Simulation summary

Formula  Symmetry  Case  Functional  Result
NaLi2BiI6  No. 146  (0001) in-plane biaxial strain of +3%  r2SCAN meta-GGA  ε_s 17
Mo2SeTe3  No. 6  uniaxial strain ε = -3% along [100]  vdW-DF2  mean density of states in a window of roughly ±0.2 eV centred on E_F 0.223 states/eV per atom; strain energy per atom 7.966 meV/atom; uniaxial tensile stress (negative in compression) -2.955 GPa
MgZn2Se3  P31m  -  DFT (PBEsol)  C13 37.75 GPa; C33 102.7 GPa; C44 18.21 GPa; isotropic Poisson ratio (VRH) 0.334; polycrystalline longitudinal elastic wave velocity v_l 4.346 km/s; S-wave velocity of the polycrystalline material 2.172 km/s
Pb3Sn3SeS5  No. 8  (100) in-plane biaxial strain of +1.5%  DFT-LDA  strain energy per atom 2.560 meV/atom; average in-plane stress (tensile positive) 1.053 GPa